Calculated properties

When NaCl-type scandium monoantimonide is calculated with r2SCAN+rVV10, the calculated density is 5.50 g/cc, the signed distance to the hull of all other phases (positive above) is -199 meV/atom, the atomization energy per atom is 4.64 eV per atom and the Fermi-level density of states is 0.15 per eV per atom. As measured, it has a cohesive energy of 774 kJ/mol (heats of formation).
We ran r2SCAN+U on infinite-layer SrCuO2 (P4/mmm) and found that its calculated density is 5.76 g/cc and its signed distance to the hull of all other phases (positive above) is 11 meV/atom. Experimentally, SrCuO2 (Cmcm) has a density of 5.32 g/cm³ (single crystal, X-ray density).
We ran anisotropic Eliashberg theory in r2SCAN on YAl2Si2 (P-3m1) and found that its anisotropic Eliashberg T<sub>c</sub> (r2SCAN, with any spin-orbit correction) is 0.0 K.
When a (01-12)-oriented LN-type zinc tin trioxide surface is calculated with r²SCAN (remark: may be polar), the surface energy σ is 1.6 J/m^2.
When MoRh<sub>2</sub> (No. 62) is calculated with phonons alone in r2SCAN, at 300 K, the electron λ<sub>mfp</sub> (300 K, r2SCAN, any SOC correction applied) is 8.1 nm and the ρ<sub>ph</sub>(300 K) from r2SCAN with any SOC correction is 23.09 uOhm cm.
When Nb3W (Fm-3m) is calculated with r²SCAN, the electron-phonon resistivity at 300 K is 11 uOhm cm.
We ran r²SCAN on ordered Ga<sub>0.125</sub>Al<sub>0.875</sub>N (No. 8) and found that its mean atomic volume is 11 Å3/atom.
When LiGeSbTe<sub>3</sub> (No. 156) is calculated with r2SCAN+rVV10, the B<sub>0</sub> is 37 GPa.
We ran HSE06 on Sc<sub>2</sub>TeSe<sub>2</sub> (No. 71) and found that its theoretical E<sub>gap</sub> is 1.5 eV.
When Tm(SeO3)F (P21/c) is calculated with HSE06 (remark: 4f levels left out), the theoretical E<sub>gap</sub> is 5.8 eV.
We ran r2SCAN with independent particles and HSE06's gap, at long wavelengths on ZnBeTe2 (P-4m2) and found that its static birefringence Δn (IPA) is 0.029 and its index of refraction n(λ → ∞) at the independent-particle level is 2.70.
We ran r²SCAN on a (0001)-oriented Au<sub>2</sub>Al<sub>3</sub> surface (No. 164) and found that its workfunction is 4.4 eV.